Computed values

Y2Au4ZnGa3 in No. 21; optPBE-vdW; density of states within about 0.4 eV of the Fermi level: 0.484 states/eV per atom
Cs5F4Cl in No. 12, point defect H_{i}⁰, 30-atom cell; DFT-PBEsol (remark: doubtful: the moment doesn't fit the electron count, so bands are partly filled on this k-mesh); net spin moment of the cell: 0.750 μB; largest spin moment on one atom: 0.028 μB
rutile-type IrO2, point defect Be_{Ir}, 1 in 8; HISS+SOC; density of states within about 0.4 eV of the Fermi level: 0.219 states/eV per atom
SrVP2O8 in No. 12, point defect Vac_{Sr}⁰, 48-atom cell, from the pure elements; BEEF-vdW (remark: doubtful: it includes the strain energy of another functional's geometry); formation energy: 8.21 eV
TiCoNiAl in No. 216, point defect Pt_{Co}, 1 in 8; DFT-r2SCAN (remark: doubtful: the cells may be in different spin or electronic states, so their differences needn't come from the stated change); substitution energy: -2.92 eV
HfAu2Zn(110) surface in No. 225, 4.6 Å film; DFT (LDA); surface energy: 1.83 J/m²
SrMgGa4(11-20) surface in No. 187, 11.0 Å film; DFT-HSE06 (remark: doubtful: it includes the strain energy of another functional's geometry); surface energy: 0.73 J/m²
Ga3Al2SbN3As3(10-10) surface in No. 157, 5.1 Å film; HSEsol (remark: doubtful: the cells may differ in a second way, such as a distortion that only some of them made, so their differences needn't come from the stated change); calculated band gap: 0.84 eV